DFT results

Task: estimate the HSE06 with independent particles result for monoclinic Sc2SnTe4 (C2/m) (wavelength: 193).
Answer: linear absorption coefficient at a wavelength of 193 nm from HSE06 hybrid-functional bands 108.67 per μm and HSE06 high-frequency dielectric constant in the independent-particle approximation 11.14

Q: What does HSE06 with independent particles give for orthorhombic gallium vanadate (GaVO4) (Cmcm) (wavelength: 193)?
A: The linear absorption coefficient at a wavelength of 193 nm from HSE06 hybrid-functional bands is 49.11 per μm, the HSE06 high-frequency dielectric constant in the independent-particle approximation is 4.04 and the Vd (HSE06 bands) is 29.8.

Q: What does HSE06 with independent particles give for zinc-blende gallium nitride (F-43m) (wavelength: 193)?
A: The linear absorption coefficient at a wavelength of 193 nm from HSE06 hybrid-functional bands is 25.73 per μm, the HSE06 high-frequency dielectric constant in the independent-particle approximation is 4.77 and the Vd (HSE06 bands) is 20.5.
Experiment gives it an electronic permittivity of 5.3 (zincblende, 300 K).